Calculated properties

GaPd2Y (No. 194) was studied in r²SCAN, where its N(EF) equals 0.53 per eV per atom. Zn2Au2Mg2Sr (No. 166) was studied in r²SCAN, where its N(EF) equals 0.44 per eV per atom. Within r2SCAN+U, RhCuLa2O6 (No. 2) is found to have a N(EF) of 0.12 per eV per atom. NiCu (R-3m) was studied in r²SCAN, where its N(EF) equals 1.00 per eV per atom. Zn5Au4Ta (No. 123) was studied in r²SCAN, where its N(EF) equals 0.28 per eV per atom. NiTmC2 (No. 38) was studied in r²SCAN, where its N(EF) equals 0.23 per eV per atom. Sr2NiPd2 (Immm) was studied in r²SCAN, where its N(EF) equals 0.43 per eV per atom. Within r²SCAN, La5Cu2Zn5 (C2/m) is found to have a N(EF) of 0.95 per eV per atom. Within r²SCAN, Co12HfB6 (No. 166) is found to have a N(EF) of 0.62 per eV per atom. Ti3RhIr2 (P4/mmm) was studied in r²SCAN, where its N(EF) equals 0.89 per eV per atom. Within r2SCAN+rVV10, AgTe (No. 12) is found to have a N(EF) of 0.41 per eV per atom. Au2ScBaSb2 (No. 164) was studied in r2SCAN+rVV10, where its N(EF) equals 0.55 per eV per atom.